HfZrO4 [P4/nbm]; HSE06@PBE; calculated band gap: 5.69 eV
NaH2As3O9 [P-1]; DFT-PBEsol; m_e*: 0.50 m₀